Simulation summary

SevenNet-0 (machine-learned potential) run on MgZn₃Si₄O₁₂ (space group C2, #5) finished: enthalpy of formation = -2.41 eV atom⁻¹
MACE-MPA-0 (machine-learned potential) run on MnFePtNi (110) surface (space group P4mm, #99), 11.4 Å film finished: surface energy per unit area = 1.94 J/m^2
PBE run on cotunnite-type barium difluoride finished: unit cell dimension a = 6.791 Å, b = 4.109 Å, unit-cell edge length c = 7.987 Å, mass per unit volume = 5.225 g/cm^3, mean nearest-neighbour (NN) spacing = 2.647 Å, closest atom–atom distance = 2.631 Å [measured: density 5.409 g/cm³ (orthorhombic)]
MACE-MPA-0 (machine-learned potential) run on ScNbO4 (space group I41/a) finished: enthalpy of formation = -3.13 eV atom⁻¹
rev-vdW-DF2 run on MgScSe₂I (space group I4̄m2, #119) (remark: doubtful) finished: electron effective mass m* = 0.60 m0
SevenNet-l3i5 (machine-learned potential) run on SrCaMo₂O₈ (space group I4̄, #82) finished: average volume per atom = 14.5 Å³ per atom
r2SCAN run on MgHgZnTe₃ (112̄0) surface (space group P3m1, #156), 4.5 Å film finished: VBM depth below vacuum = 5.65 eV
r²SCAN+D3(BJ) run on beta-gallium monosulfide (space group P6₃/mmc, #194), freestanding sheet, 1 layer finished: VBM depth below vacuum = 6.60 eV [measured: GaS (P63/mmc): ionisation energy 6.5 eV]